First-principles data

At the HSE06 level, orthorhombic calcium magnesium oxide (CaMgO2) (space group Pmmn, orthorhombic) shows an average electron effective mass of 0.37 mₑ.

According to BEEF-vdW, Nb4WSe10 (space group R3m) has a mean density of states in a window of roughly ±0.4 eV centred on EF of 0.607 states/eV per atom.

According to PBEsol, PdPt2NiGe2 (space group P3m1) has a V/N of 15 Å^3/atom.

According to SevenNet-0 (machine-learned potential), tetragonal Cs5CuO2Te (space group P4/mmm, tetragonal) has a V/N of 38 Å^3/atom.

According to HSE06+D3(BJ), monoclinic C7H3F2As (space group P21/m, monoclinic) has a computed Eg (direct) of 3.260 eV and a hole effective mass mh* harmonically averaged over directions of 2.702 mₑ.

At the HSE06 level, PbCd3SeTe3 (space group Pmm2) (+0.5% biaxial strain in the (001) plane) shows a computed Eg (direct) of 2.213 eV, an E_strain of 0.116 meV/atom and a direction-averaged in-plane stress σip (positive for tension) of 0.152 GPa.

At the r²SCAN level, hexagonal U3Ru2NiAl3 (space group P-62m, hexagonal) shows a net magnetization of 0.7 μB per atom.

At the PBEsol+D3(BJ) level, cubic potassium cadmium fluoride shows an optical absorption threshold at 10 per micron of 5.278 eV, a reflectivity at 589 nm of 4.643 %, a real part of the complex refractive index at 589 nm of 1.549, a k (589 nm) of 0.000, a real part of the complex refractive index at 193 nm of 1.708 and a k (193 nm) of 0.485. In experiments on KCdF3 (Pnma), the refractive index is 1.46 (at 589 nm).

At the PBEsol+DMFT level, CrGeAl2 (space group I4/mmm) (at 15 GPa) shows a computed VBM–CBM gap of 0.0 eV.

According to r2SCAN+D3(BJ), Ga2TeSe (space group P3m1) (P3m1 order with 33% unlike pairs) has a V/N of 27 Å^3/atom.

At the r²SCAN level, orthorhombic Ag2InAsS4 (space group Aem2, orthorhombic) (remark: doubtful: the cells may differ in a second way, such as a distortion that only some of them made, so their differences needn't come from the stated change) shows a ΔE vs. I-4 order of -50.60 meV/atom.

At the PBEsol level, CoNi3Cu4 (space group R3m) shows a mean density of states in a window of roughly ±0.2 eV centred on EF of 0.983 states/eV per atom, a spin polarization near the Fermi level of -53.33 % and a largest single-site spin moment (m_max) of 1.592 μ_B.

According to PBEsol, Mg3AsCl3 (space group Pm) has an average electron effective mass of 0.30 mₑ.

At the SCAN+rVV10 level, ZrS2 (space group P63mc) (-0.5% biaxial strain in the (0001) plane) (remark: doubtful: the result may have an error that comes from the set-up or the analysis) shows an average electron effective mass of 0.75 mₑ.

At the HSE06 level, rhombohedral ordered Al0.5In0.5S (space group R3m, rhombohedral) (constrained to the ScInS2 lattice) shows an average nearest-neighbour interatomic distance of 2.611 Å and a ⟨dNN⟩ (Al site, 6-fold coordination) of 2.507 Å.

At the PBEsol level, trigonal Ba2SrZr2SnO9 (space group P-3m1, trigonal) (remark: doubtful) shows a hole effective mass mh* harmonically averaged over directions of 1.181 mₑ.

At the MS0 level, monoclinic Hg3STe2 (space group C2, monoclinic) (ordered, space group C2, 48% unlike pairs) (remark: doubtful: it includes the strain energy of another functional's geometry) shows an energy measured from that of the C2 ordering with an unlike-pair fraction of 38% of 6.466 meV/atom.

According to PBEsol, trigonal CsNiRhCl6 (space group P-31m, trigonal) (+3% [11-20]/[1-100] shear strain) has a largest single-site spin moment (m_max) of 1.213 μ_B, an E_strain of -0.696 meV/atom and a shear stress of 0.213 GPa.

At the SG4 level, monoclinic Al2Ge2TeSe (space group P2/m, monoclinic) shows an average electron effective mass of 0.31 mₑ.

At the r²SCAN level, Ba2Cu2PSbF2 (space group P4mm) (on the lattice of Ba2Cu2AsSbF2) shows a mean density of states in a window of roughly ±0.2 eV centred on EF of 0.339 states/eV per atom.

At the PBEsol level, tetragonal MoNiCuAl (space group P4mm, tetragonal) (under biaxial strain of +1% in the (100) plane) shows a mean density of states in a window of roughly ±0.2 eV centred on EF of 0.511 states/eV per atom, a Fermi-surface average of vF of 4.744 10⁵ m/s, an E_strain of 2.096 meV/atom and a direction-averaged in-plane stress σip (positive for tension) of 2.775 GPa.

At the PET-OMat-S (machine-learned potential) level, monoclinic Tl2BaCd2Se4 (space group C2/m, monoclinic) shows a V/N of 34 Å^3/atom.

According to PET-OMat-S (machine-learned potential), tetragonal Nb4In3 (space group I4/mmm, tetragonal) (remark: without LO-TO splitting) has an ω_max(Γ) of 212 cm^-1.

At the r2SCAN-L level, trigonal NiPtF6 (space group P312, trigonal) shows an average electron effective mass of 1.74 mₑ.